Compound	Symmetry	Case	Theory	Remark	Result
In-Ga-O in the amorphous phase (In:Ga at. ratio 1:2)	-	O atom (bonded to 1 In and 2 Ga; 2.61 Å from the defect) at an O vacancy holding one H (charge +1; as H on metal; the missing O was bonded to 1 In and 3 Ga; nearest metals Ga at 1.9 Å, Ga at 1.9 Å, Ga at 2.4 Å, In at 2.7 Å and Ga at 3.2 Å)	HSE06 on r2SCAN geometries	such values missed their lab check; a learned potential made the glass	¹⁷O quadrupole coupling constant (C_Q) 5.69 MHz
inward hopping of O atoms at the TiSi(210) surface with Si/Ti termination	-	axes b < c < a, the most weakly bound atom of an adsorbed layer of 10.3 O atoms/nm² (10 per cell), with the others left on the surface, from its most stable site up to 2.15 Å deep to that 2.15 to 4.3 Å deep	RPBE + harmonic transition-state theory on rescaled rev-vdW-DF2 geometries and vibrations	not checked against measurements	rate constant at 200 °C expressed as log₁₀(k/s⁻¹) -16.8; rate constant at 300 °C expressed as log₁₀(k/s⁻¹) -11.6; rate constant at 400 °C expressed as log₁₀(k/s⁻¹) -7.9
acetylacetone (enol) adsorbed on graphite(0001)	-	coverage 0.77 per nm², intact	r2SCAN+rVV10	-	net atoms-in-molecules (Bader) charge on the adsorbate -0.01 e; adsorption-induced work function change -0.12 eV
TiB2	P6/mmm	In on B's site, rich limits set by the pure elements or spontaneous vacancies, ignoring other compounds	PBEsol on r2SCAN geometries	not checked against measurements; may not be converged with the cell's size	heat of solution of bulk indium at the Ti-rich limit 6.88 eV; heat of solution of bulk indium at the B-rich limit 8.58 eV
sixth transition state in the aqueous cleavage of the Si-N bond of Si(NH2)2(OH)-NHSiH3 (a cluster model of silicon nitride) by HF with acetic acid	-	3 further explicit waters, etchant at 1 mol/L, its parts already together, associative path; at this point: Si-N breaks	ωB97M-V/SMD//B3LYP-D4	-	Si-N Wiberg bond order (bond to the leaving group) 0.13; intrinsic atomic orbital partial charge on the central silicon atom 1.86 e; IAO charge on the leaving N -1.00 e
wurtzite GaN	P63mc	Mn on Ga's site next to P on N's site, charge +2, spin 1, about C3v symmetry, nucleus: Ga with 3 N at 1.92 Å and 1 P at 2.27 Å, 3.7 Å from the atom with the most spin, mean of 3 alike	r2SCAN on HSE06 geometries	-	⁶⁹Ga quadrupolar coupling constant CQ 19.6 MHz; spin-up minus spin-down electron count in the atom's Voronoi cell 0.011 electrons
the reaction Ru(PF3)2* → Ru(PF3)* + PF3* on Ru/Si-terminated CsCl-type RuSi(110) precovered with 14.4 Si per nm²	-	0.97 nm² cell	rev-vdW-DF2	this method missed its lab check on clean surfaces' barriers; an adsorbed state may be short-lived; the barrier may be too high, as the path starts above the reactants' lowest state; the surface itself rearranges	reverse activation barrier from the separately adsorbed products 1.24 eV
amorphous phase of Al3O3N	-	reaction Al-O + HBr → Al-Br + H-O of one molecule with one Al-O bond, at one 1.79 Å bond picked as typical, with the attacked Al bonded to 2 O and 2 N, and the leaving O to 3 Al at angles of 119° and 139° to the bond	PBE0-D3(BJ) on r2SCAN+rVV10 geometries	the same calculation in r2SCAN+rVV10 missed its lab check on reaction energies; a learned potential made the glass; other bonds change too; the search is unsure in glasses with a metal; the molecule falls apart with no barrier; includes a lasting rearrangement of the glass	product-state energy with the free molecule plus empty glass as the zero of energy (negative = more stable) 3.36 eV
β-Ga2O3	-	Li-S pair (Li(Ga)–S(O)), charge +1, spin 1/2, on the Ga site with 4 O at a mean 1.84 Å and the O site with 3 Ga at a mean 1.91 Å, about C1 symmetry, nucleus: Li with 4 O at 1.79 to 2.22 Å, 1 S at 2.47 Å and 1 Ga at 2.50 Å, part of the defect, 2.47 Å from the atom with the most spin	hybrid DFT (HSE06)	this charge is never the stable one	⁷Li isotropic hyperfine coupling constant -0.76 MHz; ⁷Li dipolar hyperfine coupling T (A∥ = a_iso + 2T) 1.11 MHz; ⁷Li quadrupolar coupling constant CQ 0.33 MHz; ηQ 0.78; spin-up minus spin-down electron count in the atom's Voronoi cell -0.001 electrons
In-Zn-O in the amorphous phase (In:Zn at. ratio 5:1)	-	Zn atom (bonded to 3 O; to 4 O without the defect; 2.51 Å from the defect) at interstitial H (charge -1; as a hydroxyl; nearest metals Zn at 2.4 Å, Zn at 2.4 Å, Zn at 2.5 Å, In at 2.5 Å and In at 3.1 Å)	HSE06 on r2SCAN geometries	such values missed their lab check; a learned potential made the glass; metals trap two of the electrons, and in HSE06 such forms are almost never as stable as charge +1; includes a lasting rearrangement of the glass; the sign means little, as η is near 1	electric quadrupole interaction constant C_Q(⁶⁷Zn) 14.9 MHz
water-solvated TiF3-NHTi(OH)3	-	before any attack on the bond shown by the dash	ωB97M-V/SMD//B3LYP-D4	-	Ti-N Wiberg bond order (bond to the leaving group) 1.19; intrinsic atomic orbital partial charge on the central titanium atom 1.63 e; IAO charge on the leaving N -0.93 e; HOMO energy -10.385 eV; LUMO energy (may be a diffuse state) 0.105 eV
Al(CH3CH(CH2)CH3)3 adsorbed on Al-terminated RuAl(100) precovered with 6.2 CO per nm²	-	1.61 nm² cell	optB88-vdW//rev-vdW-DF2	the same calculation in rev-vdW-DF2 missed its lab check on clean surfaces; the layer rearranges into a higher form than its reference, and a lower one may exist; an adsorbed state may be short-lived	Ead (negative = bound) -1.89 eV
aqueous cleavage of the Si-O bond of Si(CH=CH2)(CH3)2-OSiH3 (a cluster model of a silylated oxide or low-k film) by OH⁻	-	3 further explicit waters, etchant at 1 mol/L, associative path	LC-ωPBE-D3(BJ)/SMD//B3LYP-D4	this method missed its lab check	Δ‡G at 25 °C (greatest increase from the reactants or any preceding local minimum) 71.0 kJ mol⁻¹; base-10 logarithm of the per-bond Eyring rate in s⁻¹ at 25 °C and an etchant concentration of 1 mol L⁻¹ 0.3
amorphous Ga-Zn oxide (Ga:Zn = 2:1)	-	O atom (of a hydroxyl; neighbours Ga at 1.84 Å (which has 4 O), Ga at 1.92 Å (5 O); H at 0.993 Å; 0.99 Å from the defect) at interstitial H (charge +1; as a hydroxyl; nearest metals Ga at 2.3 Å, Ga at 2.4 Å, Ga at 2.6 Å, Ga at 3.3 Å and Ga at 3.3 Å), 1 eV broadening, energy scale calibrated to ZnO's measured peak	r2SCAN with half a core hole	such values missed their lab check; a learned potential made the glass	leading-edge position of the O K-edge XAS at σ_abs = 0.25 Mb 534.48 eV; center of mass of the O K-edge XAS spectrum between 528 and 548 eV 540.90 eV; O K-edge absorption peak energy (single peak) 541.0 eV
amorphous Si2N2O with 1.7 NH2, 3.4 OH and 3.4 NH per nm²	-	etch step (*NH)2(*O)Si(OH) + H2O(g) + H2O(g) → (*NH)2Si(OH)2 + *OH + H2O(g) (H2O breaking the Si-O back bond, with a second H2O as the proton's relay), at the Si that starts bonded to O at 1.62, O at 1.66, N at 1.70 and N at 1.73 Å, whose 1.66 Å bond breaks, 1.18 nm² cell	transition-state theory on RPBE//r2SCAN+rVV10	r2SCAN+rVV10 missed its lab check on barriers; its edge-sharing tetrahedra may be unusually reactive; one patch of a glass that a learned potential made; one site of one small amorphous model; the surface is metastable, as it has a lower form	log10 of the rate constant in s⁻¹ for reaction from the adsorbed state at 25 °C -31.2; log10 of the rate constant in s⁻¹ for reaction from the adsorbed state at 250 °C -12.8; log10 of the rate constant in s⁻¹ for reaction from the adsorbed state at 600 °C -3.1
α-Si3N4	-	Gd dopant on a Si site (Gd(Si)), on the 6c site with 4 N neighbours at a mean 1.74 Å	DD-RSH-CAM	this charge state isn't settled	nearest-neighbour Gd–N distance, charge state -3 2.15 Å; Gd off-site displacement, q = -3 0.35 Å; nearest-neighbour Gd–N distance, charge state -5 2.16 Å; Gd off-site displacement, q = -5 0.91 Å
polar orthorhombic (Pca21) HfO2 with La on 12.5% of the cation sites and compensating vacancies on 3.12% of the O sites, with the dopants clustered on neighbouring sites	-	stress-free, Hf28La4O62 cell	HSE06 on r2SCAN+rVV10 geometries	not checked against measurements; the polar phase is strongly distorted	computed band gap Eg (counting any defect levels) 5.72 eV
α-cristobalite SiO2(101) with 4.9 single silanols per nm²	-	loss peak (mostly the O-H stretch of weakly hydrogen-bonded OH bonded to Si) in the infrared difference spectrum (after less before, reacting groups only, field normal to the surface, 20 cm-1 line width) of the step O-MoOCl3* + H2S → O-MoOCl2(SH)* + HCl (earlier: MoOCl4 binds at O-H and loses Cl as HCl), 1.6 nm² cell	r2SCAN+rVV10	not checked against measurements; the product may have lower forms	equivalent single-line IR intensity of the bleach (peak-height basis, per cell) 33 km/mol
4H-SiC	P63mc	C-Mg pair (C(Si)–Mg(Si)), on the quasi-cubic site of Si and the quasi-cubic site of Si, net spin 1 μB at charge -1 and 0 μB at charge -2	DD-r2SCAN	such values missed their lab check	vertical optical emission energy, conduction band to defect, charge -1 before capture 1.33 eV; vertical photoionization energy for electron emission from charge state -2 2.23 eV; vertical emission energy for recombination of a valence band hole with the defect in charge state -2 1.27 eV; optical ionization energy (vertical) for hole detrapping from charge -1 2.17 eV
bare (111)-oriented gold surface	-	ordered monolayer of the carboxylic acid C12H25NO2 (R-COOH → RCOO* + ½ H2, R = 11-aminoundecyl), 5.49 molecules per nm², 2 per cell	optB88-vdW on rev-vdW-DF2 geometries	not checked against measurements; noisy by about 0.05 eV; without the herringbone reconstruction	φ (uncoated substrate) 5.49 eV
gaseous Mg(OH)(hfac)	-	name: (hexafluoroacetylacetonato)(hydroxo)magnesium	binary-encounter-Bethe (BEB) theory on Hartree-Fock orbitals with an ωB97M-V threshold	not checked against measurements	electron-impact ionisation rate coefficient for Maxwellian electrons at kT = 2 eV 1.5e-16 m³/s; electron-impact ionisation rate coefficient for Maxwellian electrons at kT = 3 eV 1.5e-15 m³/s; electron-impact ionisation rate coefficient for Maxwellian electrons at kT = 5 eV 1.2e-14 m³/s; electron-impact ionisation rate coefficient for Maxwellian electrons at kT = 10 eV 8.1e-14 m³/s
wurtzite AlN	P63mc	Mg on Al's site next to Ti on Al's site, charge -1, spin 1/2, about Cs symmetry, nucleus: Al with 4 N at 1.87 to 1.91 Å, 3.18 Å from the atom with the most spin, mean of 2 alike	hybrid DFT (HSE06)	-	quadrupole coupling constant CQ(²⁷Al) -2.78 MHz; ηQ 0.86; spin-up minus spin-down electron count in the atom's Voronoi cell 0.006 electrons; integrated s spin density inside the atomic PAW sphere 0.001 electrons; p-orbital spin population in the atom's PAW sphere 0.002 electrons; Nd↑ − Nd↓ in the atom's PAW sphere 0.001 electrons
bare Al(100) following iodine adsorption, 9.4 × 10¹⁴ cm⁻² I added	-	reaction I(g) → I(surface), 1.27 nm² cell	rev-vdW-DF2//r2SCAN+rVV10	r2SCAN+rVV10 missed its lab check; a rebuilt layer, which a real surface needn't reach	mean energy change of the reaction on going from zero to this coverage -2.47 eV
SiCl4* → SiCl3* + Cl* on δ-Ni2Si(100) (axes b < a < c), Ni termination, 22.9 Ni per nm² precoverage	-	1.05 nm² cell	r2SCAN+rVV10//rev-vdW-DF2	the same calculation in rev-vdW-DF2 missed its lab check on clean surfaces' barriers; may include the slab's own magnetism; the saddle is mainly another motion than the bond's breaking; the clean surface's value is doubtful; further bonds break past the saddle	coverage-induced shift of the transition-state energy from its clean-surface value, both relative to the gas phase -0.25 eV